DFT results

1. O-substituted GaAlAs2 (P-4m2, 3.12% of As atoms replaced, dopant density 6.8×10²⁰ cm⁻³), chemically ordered alloy, supercell of neutral dopants, lattice constants from undoped r2SCAN, m dopant site, SOC not included: TASK on r2SCAN geometries (remark: not checked against measurements; another form is close in energy, and other methods may prefer it) shift on doping of the fourth-lowest level into which the conduction band edge splits (majority spin) 0.152 eV, spectral weight of the fourth-lowest level into which the conduction band edge splits (majority spin) 18 %